First-principles data

| Formula | Space group | System | Theory | Remark | Result |
|---|---|---|---|---|---|
| Ca2 O8 Ru3 | C2/m | - | HSE03 | - | max. atomic spin moment ms 1.350 μB |
| NaSnF2Cl | P21/m | - | HSE06 | doubtful: it includes the strain energy of another functional's geometry | ΔHf -2.15 eV per atom |
| Sb1 V1 Zr1 | - | thin film exposing the (100) face, approximately 8 Å thick, indexed in the unit cell of the ordered structure | PBEsol | - | calculated bandgap energy 0.00 eV |
| S1 Te1 W1 | Pm | 2D sheet, 2 ML | WC | - | electron affinity (EA) 3.87 eV |
| Co2 Hf5 Pt1 | Fmmm | Pd atom occupying a Pt lattice site, 1 out of 4 | r2SCAN | - | substitution energy 1.24 eV |
| (11-20)-oriented Br6 Cr1 Cs2 Li1 surface | P-3m1 | 11.2 Å thick film | HSE12s | - | net spin moment 0.30 μB per atom |
| ordered SnSe0.25Te0.75 | Cmmm | neutral Se-on-Te antisite defect (site 2 of 2), relative to the pure elements, supercell of 32 atoms | HSE06 | doubtful: it includes the strain energy of another functional's geometry | E_form -0.25 eV |
| (11-20)-oriented Pt2 Rh1 Ru3 surface | P3m1 | 4.1 Å thick film | HSE06 | doubtful: it includes the strain energy of another functional's geometry | surface energy γ 2.74 J/m^2 |
| Sn2Ge6S4Te3Se | Cm | - | PET-OMat-S (machine-learned potential) | - | Voigt–Reuss–Hill shear modulus 17.76 GPa; Hill-averaged Young's modulus 45.15 GPa; Γ-point frequency of the computational cell's topmost phonon branch 249.3 1/cm; formation energy referenced to the R3m phases of SnGe3S2Se2 and SnGe3S2Te2 0.896 meV/atom; ν_VRH 0.271; isotropic aggregate VP 3.310 km/s |
| (010)-oriented Ce1 Ir1 O6 Sr2 surface | P2_1/c | 8.8 Å thick film | r2SCAN | - | average DOS within approximately ±0.2 eV of the Fermi level 0.203 states/eV per atom; spin polarization around the Fermi energy -89.75 %; max. atomic spin moment ms 0.479 μB |
| (11-20)-oriented Al2 Gd1 Si2 surface | P-3m1 | 8.3 Å thick film | r2SCAN | - | average DOS within approximately ±0.2 eV of the Fermi level 0.380 states/eV per atom; spin polarization around the Fermi energy 16.54 %; max. atomic spin moment ms 6.969 μB |
| Cs4 O5 Sb2 | Cm | - | HSE06 | - | calculated max. energy gap near EF 3.892 eV; calculated E_LUMO − E_HOMO 3.892 eV |
| (100)-oriented Cu3 O5 Sr2 surface | Cmmm | 7.8 Å thick film | r2SCAN | - | calculated bandgap energy 0.00 eV |
| CrIrAl2 | Fm-3m | - | PBEsol | - | lowest ω_opt(Γ) (< 0 if imaginary) 187.0 1/cm |
| ordered Ge1.5Si1.5N4 | Cc | neutral N vacancy defect (site 6 of 8), calculated in a cell of 28 atoms | PBEsol | - | total spin magnetic moment of the cell 1 μB; max. atomic spin moment ms 0.085 μB |
| Au1 Hf2 Ta1 | P4/mmm | neutral Ta-on-Hf antisite defect, relative to the pure elements, supercell of 32 atoms | r2SCAN+rVV10+SOC | doubtful: it includes the strain energy of another functional's geometry | E_form 0.61 eV |